DFT results

| Crystal | Symmetry | Theory | Result |
|---|---|---|---|
| K<sub>7</sub>O<sub>2</sub>Br<sub>3</sub> | I4/mmm | r2SCAN+rVV10 | splitting of the top two valence bands 0.00 eV |
| FrCuCl4 | C2/c | hybrid DFT (HSE06) | calculated minimum direct band gap 1.77 eV; calculated E<sub>g</sub>^SOC 1.74 eV; calculated direct gap E<sub>g</sub>,dir with spin-orbit coupling included 1.76 eV |